Simulation summary

CHCO* → CHC* + O* on Rh(111) precovered with 6.0 CH3C/nm², 1.01 nm² cell / harmonic transition-state theory on optB88-vdW//rev-vdW-DF2 (remark: the same calculation in rev-vdW-DF2 missed its lab check on clean surfaces' barriers) / base-10 logarithm of the forward reaction rate constant in s⁻¹ at 200 °C: -12.9 / base-10 logarithm of the forward reaction rate constant in s⁻¹ at 300 °C: -8.5 / base-10 logarithm of the forward reaction rate constant in s⁻¹ at 400 °C: -5.3 / log10 of the reverse reaction rate per site in s⁻¹ at unit coverages and 300 °C: 0.1
gaseous Ru(CO)4⁻, doublet, anion of: tetracarbonylruthenium / ωB97X-D3(BJ) / Hirshfeld partial charge on ruthenium: 0.05 e / minimum Hirshfeld fragment charge of one carbonyl ligand: -0.27 e / highest Hirshfeld charge on any carbonyl ligand: -0.26 e / Hirshfeld ρ_s(Ru): 0.31 / minimum Hirshfeld spin population of an individual coordinated CO: 0.11 / highest CO ligand spin population (Hirshfeld): 0.24
BHOC(CH3)(CHC(CH3)(O)) on Ir(211) / rev-vdW-DF2 (remark: this method missed its lab check) / formation energy referenced to gas-phase BH3, H2O, CH4 and H2: 1.04 eV
Os–Pt pair (neutral atoms, isolated), lowest electronic state found, head-on collision, by centre-of-mass energy / scalar-relativistic PBE0 (remark: not checked against measurements) / distance of closest approach r_0 at E = 1000 eV: 0.775 angstrom / distance of closest approach r_0 at E = 3000 eV: 0.587 angstrom
MgF2 (110), reaction Mg(NMe2)* + F* + HNMe2(g) → Mg(NMe2)2* + HF(g) at a top Mg atom (originally bonded to 5 F), 1.58 nm² cell / rev-vdW-DF2//r2SCAN+rVV10 (remark: not checked against measurements; a state may be metastable) / energy of reaction for ligand uptake: 2.66 eV
Zr-N cleavage by aqueous HF2⁻ etchant on surface-oxidized Zr nitride (surface cluster model ZrF3-NHZr(OH)3), 3 further explicit waters, etchant at 1 mol/L, a path on which the metal first binds the new group / LC-ωPBE-D3(BJ)/SMD//B3LYP-D4 (remark: this method missed its lab check; the change with temperature is unreliable; another path, with a much lower barrier, may be taken instead; the metal has fewer neighbors than in many solids, so may react far more easily than its film; the metal may hold too few waters; ωB97M-V's barriers on metals are below measured ones; forms with a further bridge, which can be much lower, were left out) / log10 k (Eyring, per bond, k in s⁻¹, 80 °C, 1 M etchant): 0.4
the reaction MoO2I2* → MoO2I* + I* on Si-terminated tetragonal MoSi2(112) / optB88-vdW//rev-vdW-DF2 (remark: this method puts whole depositions too far uphill; the surface itself rearranges) / reaction energy with each species adsorbed separately: -1.01 eV
amorphous Al2O3 with 7.2×10¹⁴ OH/cm², reaction Si(nPr)Cl3 → SiC3H7Cl2* + Cl* (Si(nPr)Cl3 = trichloro(propyl)silane), 1.11 nm² cell / optB88-vdW//r2SCAN+rVV10 (remark: not checked against measurements; one patch of a glass that a learned potential made; other bonds change too; the slab has a lower form) / reaction energy from the separated reactants to the adsorbed products, with the surface annealed: -1.67 eV
clean Ru(0001), reaction Hf(MeCp)2Me(OMe) → C14H19HfO* + H* (by C-H scission; Hf(MeCp)2Me(OMe) = methoxo(methyl)bis(methylcyclopentadienyl)hafnium) at a full inhibitor layer of trimethoxy(propyl)silane (bound by Si(nPr)(OMe)3 → SiC6H15O3* + ½ H2; 1.9 per nm²), 1.57 nm² cell / r2SCAN+rVV10 (remark: not checked against measurements; a product has no bond to the surface, and might desorb) / energy of the adsorbed products relative to the separated reactants: 0.42 eV
amorphous SiO2 with 4.1 OH per nm², reaction C3H9Si* + H2 → C3H10Si + H* at a full inhibitor layer of hexamethyldisilazane (bound by SiMe3(NHSiMe3) + H* → SiC3H9* + SiC3H11N; 2.8 per nm²), 1.45 nm² cell / r2SCAN+rVV10 (remark: one patch of a glass that a learned potential made; the slab has a lower form) / Si–H separation at the saddle point for the bond that forms: 1.72 angstrom / H–O separation at the saddle point for the bond that forms: 1.26 angstrom / H-H separation in the transition state, bond broken in the reaction: 0.95 angstrom / d_TS(Si–O) of the bond cleaved in the reaction: 2.10 angstrom / lower bound for the imaginary normal-mode frequency of the first-order saddle point: 989 1/cm / zero-point energy of the transition state less that of the separated reactants: 0.10 eV
O vacancy close to the GaN(0001)/Al2O3 interface, 0.8 Å into the amorphous Al2O3 from interface 1, the Ga face, (0001), of GaN against Al2O3, at a site bonded to 2 Al + 1 Ga / HISS (remark: one site in one model; a metastable level in HSE06; a lower structure may be missing; the same calculation in HSE06 missed its lab check) / thermodynamic charge-state transition energy (+2/+1) from the valence band top of GaN: 2.66 eV
SiCl2I2* dissociation into SiClI2* and Cl* on the Si-terminated C49-TiSi2(021) surface (a < c < b) / rev-vdW-DF2 (remark: a lower path, on which other bonds change too, may exist) / r(Cl···Si) of the scissile bond in the transition structure: 2.29 angstrom / magnitude of the TS imaginary frequency with the slab atoms held fixed: 68 1/cm / net atomic Bader charges summed over the adsorbate in the transition state: -0.36 e / zero-point energy correction to the forward activation energy: -0.01 eV